Calculations on Sn3In2O6 (I4/mmm) with SevenNet-l3i5 (machine-learned potential) (remark: doubtful: it relaxed to a cell whose proportions differ from the given one's by over 8%) yield an energy of formation of -1.09 eV/atom.